Q: What does HSE06 on r2SCAN geometries give for an O atom (bonded to 1 In and 3 Zn at 1.98 to 2.22 Å) in indium zinc oxide (amorphous, 5 In per 1 Zn) (melt-quench model no. 2, without defects) (remark: such values missed their lab check; a learned potential made the glass)?
A: The quadrupole coupling C_Q of ¹⁷O is -3.12 MHz.